Calculated properties

Within r2SCAN+U and HSE06, Cs2NiN4O12 (P-1) is found to have a strongest infrared line wavenumber of 1327 cm-1, an integrated intensity of the strongest infrared absorption band of 1342 km/mol, a combined IR intensity of all vibrational modes of 7354 km/mol and a highest polar LO phonon frequency of 1565 cm-1.